Computed values

GAM predicts that SnSr3Ge2F18 (space group #155) has an energy of mixing from SrSnF6 and SrGeF6 in the P312 structure of -1.476 meV/atom.
GAM predicts that Sn2Sr3GeF18 (space group #155) has an energy of mixing from SrSnF6 and SrGeF6 in the P312 structure of 2.193 meV/atom.